Simulation summary

* rocksalt PbPo, V_Pb^{0}, 32-atom cell: r2SCAN average outward movement of the atoms coordinating the defect site -0.016 Å, displacement d_max of the most displaced host atom 0.039 Å
* In5Ga2P4As3 [Cm], neutral In vacancy (site 2 of 5), 42-atom cell: r2SCAN average outward movement of the atoms coordinating the defect site -0.302 Å, displacement d_max of the most displaced host atom 0.360 Å
* In3Al3P4Sb2 [P1], V_In^{0} (next to 3 P and 1 Sb), 48-atom cell: r2SCAN average outward movement of the atoms coordinating the defect site -0.654 Å, displacement d_max of the most displaced host atom 2.412 Å
* CdZn7SeTe7 [Pm], neutral Te vacancy (site 1 of 7), 32-atom cell: r2SCAN average outward movement of the atoms coordinating the defect site -0.256 Å, displacement d_max of the most displaced host atom 1.020 Å